compound; symmetry; case; functional; strain energy [meV/atom]; mean in-plane stress σ∥ (positive = tensile) [GPa]
Na2Te (sodium telluride); Fm-3m; (001) in-plane biaxial strain of -2.4%; PET-OMat-S (machine-learned potential); 4.101; -0.884